ωB97X-D3(BJ) predicts that the reaction of TaF$_5$ with PH$_3$ to form Ta(PH$_2$)F$_4$ and HF in the gas phase has a length of the reacting Ta–F bond in the first reactant of 1.85 angstrom, a Mayer bond order of the reacting Ta-F bond in the first reactant of 1.07, a Hirshfeld charge of Ta in the first reactant of 1.04 e, a r(H-P) for the reacting bond of reactant 2 of 1.42 angstrom and a H–P Mayer bond order in the second reactant (reacting bond) of 0.98.